Compound	Symmetry	System	Functional	Result
monoclinic ordered Sc2Te1.5Se1.5	C2	-	B1WC	calculated bandgap 1.4 eV
rhombohedral Mn3Ga4 (10-11) surface	R-3m	film thickness 10.6 Å	HSE06 hybrid DFT	calculated bandgap 0.0 eV
Rb3OI	Pm-3m	Cl substituting for I, 1 in 7	r2SCAN meta-GGA	substitution energy E_sub -0.4 eV
tetragonal Ti2Ir	I4/mmm	neutral Ir-on-Ti antisite defect (Ir_Ti), iridium-rich, 27 atoms/cell	PET-MAD-S 1.6 (machine-learned potential)	formation energy -1.1 eV
cubic MgScPtAu (110) surface	F-43m	film thickness 4.6 Å	r2SCAN meta-GGA	mean nearest-neighbor separation 2.661 Å; separation of the film's two opposite outermost atomic planes 2.503 Å; shortest interatomic distance 2.589 Å
orthorhombic Y3CTe	Cmcm	Ti dopant on an Y site (Ti_Y) (14-fold site), 1 in every 18 substituted	DFT (PBEsol)	electronic DOS in a window of about ±0.4 eV centered on the Fermi energy 0.765 states/eV per atom
monoclinic IrCo2Cu2Al5	C2/m	Si dopant on an Al site (Si_Al) (next to 3 Al, 3 Co, 3 Cu and 2 Ir), 1 in every 15 substituted	HSE06 hybrid DFT	substitution energy E_sub -0.1 eV
rhombohedral Ba2NiGe	R3m	-	r2SCAN meta-GGA	a 4.331 Å; c-axis lattice parameter 26.87 Å; crystal density 4.635 g/cm³; mean nearest-neighbor separation 2.890 Å; shortest interatomic distance 2.500 Å
hexagonal TiMnGaC (10-10) surface	P6_3mc	film thickness 12.8 Å	DFT (PBEsol)	mean nearest-neighbor separation 2.104 Å; separation of the film's two opposite outermost atomic planes 11.97 Å; shortest interatomic distance 1.891 Å
AsP3	R3	neutral P vacancy, 36-atom cell	DFT-LDA	total spin moment per cell 0.991 μB; highest spin moment of any atom 0.190 μB
monoclinic Ag5SnSe6	C2/m	-	PET-OMat-S (machine-learned potential)	atomic volume 22 Å^3/atom
tetragonal VMo4Si3 (101) surface	I4/mcm	film thickness 10.7 Å	DFT-LDA	electron work function 4.4 eV